Simulation summary

r2SCAN gives the (14-50) surface of Hf6Rh7As3Te4 (R3) (remark: may be polar) a surface energy per unit area of 1.43 J m⁻².
r2SCAN gives the ordered In₀.₆₂₅Ga₀.₃₇₅N (001) surface (P-4, #81) (remark: may be polar) a surface energy per unit area of 2.06 J m⁻².
r²SCAN+rVV10 predicts that the Cs₂Au (11-28) surface (P6₃/mmc, #194) has a surface energy per unit area of 0.10 J m⁻².
r²SCAN+rVV10 gives the Li₂InBS₃ (111) surface (Pnma, #62) (remark: perhaps lowered by a distortion) a surface energy per unit area of 0.34 J m⁻².
r2SCAN gives the α-LaB₃O₆ (001) surface a surface energy per unit area of 0.50 J m⁻².
r²SCAN+rVV10 predicts that the ordered Ba₀.₂₅Sr₀.₇₅TiO₃ (211) surface (Im-3m, #229) (remark: may be polar) has a surface energy per unit area of 2.52 J m⁻².
r2SCAN gives the Mg₃Ta₄O₁₂F₂ (100) surface (C2/c, #15) a surface energy per unit area of 1.01 J m⁻².
r²SCAN+rVV10 gives the Os₂TiSn (100) surface (Fm-3m, #225) a surface energy per unit area of 3.15 J m⁻².
r²SCAN+rVV10 gives the KB₂C₄N (001) surface (P-1, #2) (remark: may be polar) a surface energy per unit area of 0.36 J m⁻².
r²SCAN+rVV10 gives the (21-34) surface of NaSbSe2 (R-3m) a surface energy per unit area of 0.35 J m⁻².
r2SCAN gives the ordered BeGeSb₀.₅As₁.₅ (110) surface (C2, #5) a surface energy per unit area of 0.84 J m⁻².
PBEsol predicts that the W₃Ir₂ZnC (100) surface (Fd-3m, #227) has a surface energy per unit area of 2.56 J m⁻².
r²SCAN+rVV10 gives the (010) surface of Pr3RhTe4 (Cc) a surface energy per unit area of 0.89 J m⁻².
PBEsol predicts that the (101) surface of La3CTe (Pnma) has a surface energy per unit area of 0.62 J m⁻².
r2SCAN gives the (130) surface of Ti6SiN4 (Cmcm) a surface energy per unit area of 1.56 J m⁻².
r²SCAN+rVV10 predicts that the (110) surface of Cs2SrF4 (Pbam) has a surface energy per unit area of 0.34 J m⁻².
r2SCAN predicts that the La₃CBi (103) surface (Pnma, #62) has a surface energy per unit area of 0.76 J m⁻².
r²SCAN+rVV10 predicts that the Rb₁₆K₁₅InO₈Cl₁₆ (010) surface (Cm, #8) has a surface energy per unit area of 0.14 J m⁻².
r2SCAN predicts that the (0001) surface of Al7CrO12 (R-3) has a surface energy per unit area of 1.84 J m⁻².
r2SCAN predicts that the BiSeCl (100) surface (Pnma, #62) has a surface energy per unit area of 0.13 J m⁻².
r2SCAN gives the MnNi₂ (110) surface (C2/m, #12) a surface energy per unit area of 2.39 J m⁻².
r2SCAN gives the Mg₂TiRu₂ (001) surface (I4/mmm, #139) a surface energy per unit area of 0.67 J m⁻².
r2SCAN gives the Ag₂SiO₃ (100) surface (C2/c, #15) a surface energy per unit area of 0.64 J m⁻².
r2SCAN predicts that the Sr₄GeP₄ (210) surface (P-43n, #218) (remark: may be polar) has a surface energy per unit area of 0.79 J m⁻².